{"compound": "CH3I adsorbed on Co/Si-terminated CoSi(100)", "method": "detailed balance with unit sticking on RPBE//rev-vdW-DF2", "remark": "the same calculation in rev-vdW-DF2 missed its lab check on binding energies", "log10 k_des (s⁻¹) at 200 °C": 12.0, "log10 k_des (s⁻¹) at 300 °C": 12.5, "log10 k_des (s⁻¹) at 400 °C": 12.8}
{"compound": "MoI3 adsorbed on Mo(110)", "method": "detailed balance with unit sticking on rev-vdW-DF2", "remark": "this method missed its lab check on binding energies; a bond is so stretched that an adsorbate may be little more than its pieces; some starts fell apart, so it may be short-lived", "log10 k_des (s⁻¹) at 200 °C": -57.1, "log10 k_des (s⁻¹) at 300 °C": -43.9, "log10 k_des (s⁻¹) at 400 °C": -34.7}
{"compound": "N2H4 adsorbate on Ru(10-11)", "method": "detailed balance with unit sticking on rev-vdW-DF2", "remark": "this method missed its lab check on binding energies", "log10 k_des (s⁻¹) at 200 °C": -1.6, "log10 k_des (s⁻¹) at 300 °C": 1.7, "log10 k_des (s⁻¹) at 400 °C": 3.9}
{"compound": "surface-bound CH3Cl on silicon-terminated CoSi2(111)", "method": "detailed balance with unit sticking on optB88-vdW//rev-vdW-DF2", "remark": "the same calculation in rev-vdW-DF2 missed its lab check on binding energies", "log10 k_des (s⁻¹) at 200 °C": 11.2, "log10 k_des (s⁻¹) at 300 °C": 11.6, "log10 k_des (s⁻¹) at 400 °C": 11.9}
{"compound": "Rh(CH2CHCHCH2)Cp adsorbed on Rh(111)", "method": "detailed balance with unit sticking on rev-vdW-DF2", "remark": "this method missed its lab check on binding energies; some starts fell apart, so it may be short-lived", "log10 k_des (s⁻¹) at 200 °C": -12.5, "log10 k_des (s⁻¹) at 300 °C": -7.3, "log10 k_des (s⁻¹) at 400 °C": -3.7}
{"compound": "N2 adsorbed on Si/Ti-terminated C54-TiSi2(131) (axes a < b < c)", "method": "detailed balance with unit sticking on rev-vdW-DF2", "remark": "this method missed its lab check on binding energies", "log10 k_des (s⁻¹) at 200 °C": 8.0, "log10 k_des (s⁻¹) at 300 °C": 9.4, "log10 k_des (s⁻¹) at 400 °C": 10.3}
{"compound": "surface-bound C2H4 on aluminum-terminated RuAl(100)", "method": "detailed balance with unit sticking on rev-vdW-DF2", "remark": "this method missed its lab check on binding energies", "log10 k_des (s⁻¹) at 200 °C": 6.8, "log10 k_des (s⁻¹) at 300 °C": 8.5, "log10 k_des (s⁻¹) at 400 °C": 9.7}
{"compound": "MoBr4 on tetragonal MoSi2(112) with Si termination", "method": "detailed balance with unit sticking on r2SCAN+rVV10//rev-vdW-DF2", "remark": "the same calculation in rev-vdW-DF2 missed its lab check on binding energies", "log10 k_des (s⁻¹) at 200 °C": -13.3, "log10 k_des (s⁻¹) at 300 °C": -7.9, "log10 k_des (s⁻¹) at 400 °C": -4.1}
{"compound": "surface-bound SiI3N(CH3)2 on silicon-terminated Mo3Si(110)", "method": "detailed balance with unit sticking on optB88-vdW//rev-vdW-DF2", "remark": "the same calculation in rev-vdW-DF2 missed its lab check on binding energies; an adsorbate has partly split", "log10 k_des (s⁻¹) at 200 °C": 3.3, "log10 k_des (s⁻¹) at 300 °C": 6.1, "log10 k_des (s⁻¹) at 400 °C": 7.9}
{"compound": "adsorbed Co(CH2CHCH2)(CO)3 on Al/Co-terminated CoAl(110)", "method": "detailed balance with unit sticking on rev-vdW-DF2", "remark": "this method missed its lab check on binding energies", "log10 k_des (s⁻¹) at 200 °C": 11.2, "log10 k_des (s⁻¹) at 300 °C": 12.4, "log10 k_des (s⁻¹) at 400 °C": 13.2}
{"compound": "adsorbed CH4 on Al/Ni-terminated NiAl(110)", "method": "detailed balance with unit sticking on r2SCAN+rVV10//rev-vdW-DF2", "remark": "the same calculation in rev-vdW-DF2 missed its lab check on binding energies", "log10 k_des (s⁻¹) at 200 °C": 11.6, "log10 k_des (s⁻¹) at 300 °C": 11.6, "log10 k_des (s⁻¹) at 400 °C": 11.6}
{"compound": "cyclo[CH2CH2CH2CH2CH2CH2CHCH] adsorbed on Ir(111)", "method": "detailed balance with unit sticking on r2SCAN+rVV10//rev-vdW-DF2", "remark": "the same calculation in rev-vdW-DF2 missed its lab check on binding energies", "log10 k_des (s⁻¹) at 200 °C": -2.9, "log10 k_des (s⁻¹) at 300 °C": 0.7, "log10 k_des (s⁻¹) at 400 °C": 3.2}
{"compound": "Ni(tmeda)Cl2 adsorbed on Ni-terminated δ-Ni2Si(100) (axes b < a < c)", "system": "tmeda: tetramethylethylenediamine", "method": "detailed balance with unit sticking on rev-vdW-DF2", "remark": "this method missed its lab check on binding energies", "log10 k_des (s⁻¹) at 200 °C": -9.0, "log10 k_des (s⁻¹) at 300 °C": -4.4, "log10 k_des (s⁻¹) at 400 °C": -1.2}